Computed values

AlIr₇ in Fm-3m, cubic
functional: DFT-r2SCAN
E_f: -0.25 eV/atom

Ag2ZnSiS4 in Pc, atoms: as cut
functional: G0W0@r2SCAN
calculated G0W0 band gap: 3.13 eV
experimental value: band gap = 3.28 eV (monoclinic, direct)